r2SCAN meta-GGA predicts that ThFe2Ga2C (space group P4/mmm, No. 123) (remark: the magnetic order is undecided) has a total magnetic moment per atom of 0.7 μB/atom.
r2SCAN meta-GGA gives Co5Au2Al6 (space group R-3m, No. 166) a bulk modulus B of 159 GPa.
r2SCAN meta-GGA predicts that AgPt5F28 (space group P-1) (remark: the magnetic order is undecided) has a maximum on-site magnetic moment of 0.52 μ_B, a μ_0M_s of 0.15 T, an abs(P(EF)) of 100 % and an E(lowest non-FM order) − E(FM) of 1 meV per magnetic atom.
r2SCAN meta-GGA predicts that a neutral Ga-site vacancy in ordered In0.5Ga0.5As (space group Pna21, No. 33) has a vacancy-induced Δμ_tot of 0.00 μ_B.